Calculations on an ordered monolayer of the aminosilane C22H49NSi (O-H* + R-SiMe2(NMe2) → O-SiMe2R* + HNMe2, R = octadecyl) on hydroxylated α-Al2O3(0001) (15.3 bridging OH/nm²) (surface density 2.56 molecules per nm², 2 in each cell) with optB88-vdW on rev-vdW-DF2 geometries (remark: this kind of calculation missed its lab check; such changes were mostly too negative) yield a vacuum level shift ΔE_vac on coating, excluding band bending of 0.36 eV.
Calculations on an ordered monolayer of the phosphonic acid C12H27O3P (R-PO(OH)2 → RPO3* + H2, R = dodecyl) on unmodified copper (100) (surface density 5.26 molecules per nm², 2 in each cell) with BEEF-vdW on rev-vdW-DF2 geometries (remark: this kind of calculation missed its lab check; such changes were mostly too negative) yield a work function difference (coated minus uncoated) of 0.57 eV.